The (110) surface of Y2Ni2O7 in Fd-3m (no spin) was studied in r2SCAN+U+rVV10, where its surface energy equals 2.2 J/m².
The (061) face of Ba<sub>3</sub>Cu<sub>2</sub>ScInO<sub>5</sub>Te<sub>2</sub> in Cmmm was studied in DFT-r2SCAN, where its surface energy equals 0.8 J/m².
Within DFT-r2SCAN, the (121) surface of Zn2SnSiP4 in I-4 is found to have a surface energy of 0.9 J/m².
Within r2SCAN+rVV10, the (001) face of Rb<sub>7</sub>Ce<sub>4</sub>GdS<sub>12</sub> in P2/m is found to have a surface energy of 0.6 J/m².